When Sc2VAsO8 (space group Amm2, no. 38) (+2.25% isotropic strain within the (001) plane) is calculated with RS-DDH, the strong-absorption onset (α = 10 μm⁻¹) is 6.133 eV, the reflectance (589 nm) is 9.406 %, the refractive index at 589 nm is 1.885, the extinction coefficient k at 589 nm is 0.000, the refractive index at 193 nm is 2.678 and the extinction coefficient k at 193 nm is 0.493.

When TiSHCl (space group R3m, no. 160) is calculated with TASK, the strong-absorption onset (α = 10 μm⁻¹) is 1.907 eV, the reflectance (589 nm) is 27.63 %, the refractive index at 589 nm is 3.010, the extinction coefficient k at 589 nm is 0.747, the refractive index at 193 nm is 1.858 and the extinction coefficient k at 193 nm is 1.760.